Calculated properties

At the TASK level, an O vacancy near the interface of GeO2 on Ge(111) (0.6 Å into the amorphous GeO2 from interface 1, at a site bonded to 2 Ge) (remark: one site in one model; one charge is only metastable; the same calculation in HSE06 missed its lab check) shows an energy of the +1/0 charge transition level above the valence-band maximum of germanium of -1.58 eV, an energy of the 0/-1 charge transition level above the valence-band maximum of germanium of 0.99 eV and an energy of the -1/-2 charge transition level above the valence-band maximum of germanium of 1.06 eV.
At the r2SCAN on HSE06 geometries level, the vacancy–Cl complex (V_O–Cl_O) in baddeleyite (zirconia) (charge 0, spin 1/2, on the O site with 3 Zr at a mean 2.09 Å and the O site with 3 Zr at a mean 2.09 Å, about C1 symmetry, nucleus: Zr with 7 O at 2.06 to 2.25 Å, 3.36 Å from the atom with the most spin) (remark: hardly checked against measurements for such a metal; much of the isotropic part may be the PAW potential's error; the isotropic part is numerically unsure by about 3 MHz; the orbital term is left out, and may be large; the isotropic part lacks core polarization; in a test radical the isotropic part was over 25% off the all-electron value) shows a ⁹¹Zr isotropic hyperfine coupling constant of -3.49 MHz.